Computed values

rev-vdW-DF2 gives MoO2Br2 adsorbed on the silicon-terminated (112) face of tetragonal MoSi2 already covered with 12.1 oxygen atoms per square nanometer (1.24 nm² of surface per periodic cell) (remark: this method missed its lab check on clean surfaces; the surface itself rearranges; the layer rearranges into a higher form than its reference, and a lower one may exist; it may split as it lands; an adsorbed state may be short-lived; the layer has a lower arrangement that the search missed; may include a further rebuilding of the surface; it binds differently on the clean surface) an E_ads − E_ads(clean surface), positive if weaker of 1.48 eV. r2SCAN+rVV10//rev-vdW-DF2 gives the Al(CH3)2/NiAl(110) adsorption system (Al/Ni-terminated, 8.5 CO/nm² preadsorbed) (0.94 nm² of surface per periodic cell) (remark: the same calculation in rev-vdW-DF2 missed its lab check on clean surfaces; it binds differently on the clean surface) an E_ads − E_ads(clean surface), positive if weaker of 0.40 eV. rev-vdW-DF2 gives H2 adsorbed on Mo(110) precovered with 1.7 (CH3)3CN per nm² (1.75 nm² cell) (remark: this method missed its lab check on clean surfaces; it may split as it lands; the clean surface's cell may differ in width) an E_ads − E_ads(clean surface), positive if weaker of 0.01 eV. RPBE//rev-vdW-DF2 gives atomic H adsorbed on Ru(0001) precovered with 5.0 H per nm² (1.59 nm² cell) (remark: the same calculation in rev-vdW-DF2 missed its lab check on clean surfaces; the clean surface's cell may differ in width) an E_ads − E_ads(clean surface), positive if weaker of 0.03 eV. optB88-vdW//rev-vdW-DF2 predicts that NH3 on Ir(111) in the presence of preadsorbed EtCp (1.9 ligands/nm²) (1.61 nm² of surface per periodic cell) (remark: the same calculation in rev-vdW-DF2 missed its lab check on clean surfaces; the clean surface's cell may differ in width) has an E_ads − E_ads(clean surface), positive if weaker of 0.33 eV. r2SCAN+rVV10//rev-vdW-DF2 gives HCO on the (111) surface of rhodium precovered with 6.0 chlorine atoms per nm² (1.01 nm² of surface per periodic cell) (remark: the same calculation in rev-vdW-DF2 missed its lab check on clean surfaces; an adsorbed state may be short-lived; the slab's lower magnetic state isn't used) an E_ads − E_ads(clean surface), positive if weaker of 0.31 eV. RPBE//rev-vdW-DF2 predicts that Cu(dmap)2 adsorbed on Al-terminated θ-CuAl2(001) precovered with 3.8 CH3 per nm² (1.83 nm² cell, dmap: 1-dimethylamino-2-propoxide) (remark: the same calculation in rev-vdW-DF2 missed its lab check on clean surfaces; the surface itself rearranges; the layer rearranges into a higher form than its reference, and a lower one may exist; the search may have missed a lower arrangement of the layer; it binds differently on the clean surface) has an E_ads − E_ads(clean surface), positive if weaker of 1.20 eV. rev-vdW-DF2 predicts that atomic H adsorbed on Si-terminated CoSi2(111) precovered with 2.0 Co(Cp) per nm² (1.49 nm² of surface per periodic cell) (remark: this method missed its lab check on clean surfaces; the clean surface's cell may differ in width) has an E_ads − E_ads(clean surface), positive if weaker of 0.13 eV.